| Formula | Symmetry | Method | Remark | Magnetic moment [μB/atom] |
|---|---|---|---|---|
| RbK2Sc9Te12 | P-31m | r²SCAN+rVV10 | - | 0.0 |
| TlPb2Cl5 | P21/c | r²SCAN+rVV10 | - | 0.0 |
| In8Ga7MoF32 | Pm | r2SCAN | the magnetic order is undecided | 0.1 |
| CaPm31N31S | P-1 | r2SCAN | 4f moments left out | 0.0 |
| GaVO4 | P42/mmc | r2SCAN | - | 0.0 |
| In2TiO2 | C2/m | r2SCAN | the magnetic order is undecided | 0.1 |
| Ag2Ni3O6 | C2/m | r²SCAN+U | - | 0.0 |
| sodium yttrium bromide | P21/c | r2SCAN | - | 0.0 |
| Sc2Nb2F13 | P1 | r2SCAN | the magnetic order is undecided | 0.0 |
| MgCd3Te4 | I-42m | r2SCAN | - | 0.0 |
| Ti2VCN2 | I4/mmm | r2SCAN | - | 0.0 |
| Ca2PdAu | Amm2 | r2SCAN | - | 0.0 |